Compound & System & Method & Remark & Infrared intensity I_⊥ (per cell, field perpendicular to the surface plane) [km/mol] \\
\hline
(101) surface of α-cristobalite SiO2 with 4.9 Q³ silanols/nm² & band of the O-H stretch of weakly hydrogen-bonded OH bonded to Si (the higher in wavenumber of 2 such; one mode per cell) at the reacting site before the step O-HfI3* + NH3 → O-HfI2(NH2)* + HI (earlier: HfI4 binds at O-H and loses I as HI), 1.6 nm² cell & rev-vdW-DF2 & not checked against measurements & 1.7 \\